Computed values

[r2SCAN+rVV10 with HSE06 band edges] 4H-SnS2 [P63mc, hexagonal], S-on-Sn antisite defect (S_Sn) (remark: further charges may be stable): (+/0) level relative to the valence band maximum = 0.30 eV, (+/0) level's depth below the conduction band minimum = 1.85 eV
[r2SCAN+rVV10 with HSE06 band edges] Ga2SbSe4 [P4/nnc, tetragonal], Se vacancy (V_Se): 300 K emission peak width (FWHM) for capture of a VBM hole by the -2 charge state = 0.38 eV
[r2SCAN with HSE06 band edges] Ba6Sc2Al4O15 [P2/c], Al on Sc's site (remark: further charges may be stable): number of singly occupied orbitals in the +1 charge state = 1, number of singly occupied orbitals in the 0 charge state = 0.00, number of singly occupied orbitals in the -2 charge state = 0.00
[r²SCAN] Ir3Si5(010) [P21/c, monoclinic], Si termination above a half-occupied layer of Ir2Si2 and 2 Ir: workfunction = 4.81 eV
[r2SCAN on a learned potential's paths] B-Nb2O5, migration of the O vacancy, ion charge: -2, path: the easiest that leads in all three directions: Em (3D) = 1.60 eV
[r2SCAN+rVV10 with HSE06 band edges] α-BeCl2, O-for-Cl substitution (O_Cl): (+/0) level relative to the valence band maximum = 1.33 eV, (+/0) level's depth below the conduction band minimum = 6.52 eV, (0/-) level relative to the valence band maximum = 2.60 eV, (0/-) level's depth below the conduction band minimum = 5.25 eV
[r²SCAN] Sc3SiSe2(10-1) [C2/c, monoclinic], Sc termination above ScSiSe2: scalar surface stress ½ Tr f (positive if tensile) = 1.5 N/m
[r²SCAN] Ca5Zn2In(102) [I4/mcm, tetragonal], CaZn termination above Ca: scalar surface stress ½ Tr f (positive if tensile) = 0.2 N/m
[r²SCAN] 4H-SiC [P63mc, hexagonal], Ge-F pair (Ge_Si–F_i): binding energy of the complex for Ge_Si^{0} + F_i^{+} -> (Ge_Si–F_i)^{+} (positive if bound) = 0.03 eV, binding energy of the complex for Ge_Si^{0} + F_i^{-} -> (Ge_Si–F_i)^{-} (positive if bound) = 0.08 eV
[r²SCAN] UTcC2(111) [Pnma, orthorhombic], C (out of UC) termination above U, Tc, C, Tc, U (out of UC) and 4 C: workfunction = 3.57 eV
[HSE06] MgPtAu2O4(001) [P2/m, monoclinic], 2 O termination above MgPt, from the bulk band edges: E_vac − E_CBM = 7.37 eV
[r2SCAN+U+rVV10] V2O3(OH)2(001) [C2/m, monoclinic], H termination above O: E_surf = 0.51 J m-2